Simulation summary

BiP5 (P21/m)
functional: r2SCAN meta-GGA
average Bader volume per Bi atom: 25.6 Å³
average Bader volume per P atom: 21.5 Å³

C₂₀H₈CoN₆S₈ (P-1)
functional: r2SCAN+rVV10
shortest C–H distance: 1.08 Å
shortest C–N distance: 1.16 Å
C–C nearest-neighbor distance: 1.38 Å
shortest N–S distance: 1.61 Å
shortest C–S distance: 1.72 Å
shortest Co–S distance: 2.16 Å